First-principles data

crystal  theory  remark  Schottky barrier Φn [eV]  Schottky barrier Φp [eV]
P63/mmc Dy(10-10)/Cmcm InVO4(011) stack  r2SCAN+rVV10 with HSE06 band edges  this method failed a lab check: a barrier's change between two metals on one substrate; 4f levels left out  0.39  4.26